{"formula": "In4Pt3Pd", "sg": "R3", "xc": "HSE06, intrinsic part, bands filled at 300 K", "spin Hall conductivity in HSE06 [ħ/e S/cm]": 204, "spin Hall conductivity in HSE06 with the spin along its own flow [ħ/e S/cm]": 179}
{"formula": "Pt3Zr", "sg": "R-3m", "xc": "HSE06, intrinsic part, bands filled at 300 K", "spin Hall conductivity in HSE06 [ħ/e S/cm]": 58, "spin Hall conductivity in HSE06 with the spin along its own flow [ħ/e S/cm]": 10}
{"formula": "Bi4Te", "sg": "P-3m1", "xc": "HSE06, intrinsic part, bands filled at 300 K", "spin Hall conductivity in HSE06 [ħ/e S/cm]": 773, "spin Hall conductivity in HSE06 with the spin along its own flow [ħ/e S/cm]": 207}
{"formula": "PbPt2Ba2Ge", "sg": "P2_1", "xc": "HSE06, intrinsic part, bands filled at 300 K", "spin Hall conductivity in HSE06 [ħ/e S/cm]": 150, "spin Hall conductivity in HSE06 with the spin along its own flow [ħ/e S/cm]": 114}
{"formula": "AuKGe", "sg": "P2_13", "xc": "HSE06, intrinsic part, bands filled at 300 K", "spin Hall conductivity in HSE06 [ħ/e S/cm]": 174, "spin Hall conductivity in HSE06 with the spin along its own flow [ħ/e S/cm]": 18}
{"formula": "CuBiTe", "sg": "Pnma", "xc": "HSE06, intrinsic part, bands filled at 300 K", "spin Hall conductivity in HSE06 [ħ/e S/cm]": 150, "spin Hall conductivity in HSE06 with the spin along its own flow [ħ/e S/cm]": 33}
{"formula": "Al2Pt5O4", "sg": "P-3m1", "xc": "HSE06, intrinsic part, bands filled at 300 K", "spin Hall conductivity in HSE06 [ħ/e S/cm]": 425, "spin Hall conductivity in HSE06 with the spin along its own flow [ħ/e S/cm]": 467}
{"formula": "Ta2Hf2C2AsP", "sg": "R3m", "xc": "HSE06, intrinsic part, bands filled at 300 K", "spin Hall conductivity in HSE06 [ħ/e S/cm]": -109, "spin Hall conductivity in HSE06 with the spin along its own flow [ħ/e S/cm]": 111}